formula & symmetry & system & functional & remark & result \\
\hline
O_i near the interfaces of the HfO2/SiO2/Si(110) stack & - & 1.6 Å into the amorphous HfO2 from interface 3, the second interface of SiO2 with HfO2, bonded to 2 Hf + 1 O at charge 0, bonded to 3 Hf at charge -2 & HSE06 & one site in one model; a metastable level; its depth differs with its charge; this method missed its lab check; includes rebonding & 1D configuration coordinate offset ΔQ, charge states 0/-1 13.4 amu^½ Å \\
TaSi2 & P6222 & Cl(i) diffusion & r²SCAN & not checked against measurements & migration energy E_m within the (001) plane excluding ZPE 0.77 eV; (001) in-plane migration barrier with zero-point correction 0.76 eV \\
the reaction CH3C(CH3)NCHCH* → CH3C(CH3)N* + C2H2* on Al-terminated Ni2Al3(10-11) & - & - & RPBE//rev-vdW-DF2 & - & activation energy from the adsorbed reactant 0.66 eV \\
amorphous 2:1:1 indium-gallium-zinc oxide & - & O atom (bonded to 1 In, 2 Ga and 1 Zn at 1.85 to 2.29 Å), pristine, quenched model 8 & r²SCAN & such values missed their lab check; a learned potential made the glass & ¹⁷O quadrupolar coupling constant C_Q -3.10 MHz; η (EFG) 0.80 \\